With RPBE//rev-vdW-DF2, we obtain for the reaction HfHCl* → HfH* + Cl* on Hf/N-terminated HfN(100) (remark: this method puts whole depositions too far uphill; the program warned about an electronic state) a ΔE of reaction with adsorbates at infinite separation of 0.76 eV.
Calculations on H loss from adsorbed CCHCHCHC to give CCHCHCC* and H* on the Al/Ni termination of NiAl(110) after preadsorption of 8.5 O atoms nm⁻² (surface cell area 0.94 nm²) with optB88-vdW//rev-vdW-DF2 (remark: not checked against measurements; the layer rearranges into a higher form than its reference, and a lower one may exist) yield a ΔE of reaction with adsorbates at infinite separation of 1.40 eV.
With rev-vdW-DF2, we obtain for the Langmuir–Hinshelwood step N(CH3)2* + HCOOH* → HN(CH3)2* + HCOO* on Mo(321) (remark: not checked against measurements) a ΔE of reaction with adsorbates at infinite separation of -0.20 eV.
Calculations on the etch step (*Ge)2SiH2 + H(g) → (*Ge)SiH3 + *Ge• (H• breaking the Si-Ge back bond, from the Si side; once the site has reacted with 1 H2) on Si0.5Ge0.5(100)-(2×1), with one H on each dimer atom (one Si at the site coordinated before the step to H at 1.49 and 1.49 Å and Ge at 2.38 and 2.38 Å, 1.22 nm² simulation cell) with HSE06-D3(BJ)//r2SCAN+rVV10 (remark: not checked against measurements; one random arrangement of the alloy) yield a reaction energy from the separated reactants to the product of -1.16 eV.
With optB88-vdW//rev-vdW-DF2, we obtain for the splitting of CCCCC* into CCC* and C2* on the Al3Ta(110) surface with aluminum as the outermost layer (remark: not checked against measurements) a ΔE of reaction with adsorbates at infinite separation of -1.03 eV.
Calculations on the reaction NH3* → NH2* + H* on Co/Si-terminated CoSi(100) with rev-vdW-DF2 (remark: not checked against measurements) yield a ΔE of reaction with adsorbates at infinite separation of 0.07 eV.
Calculations on the reaction CH3N(CH)CH2* → CH3NCH* + CH2* on Cu(111) with optB88-vdW//rev-vdW-DF2 (remark: not checked against measurements) yield a ΔE of reaction with adsorbates at infinite separation of 0.57 eV.
With RPBE//rev-vdW-DF2, we obtain for CH4* → CH3* + H* on the Si-terminated Mo5Si3(110) surface (remark: not checked against measurements) a ΔE of reaction with adsorbates at infinite separation of 0.10 eV.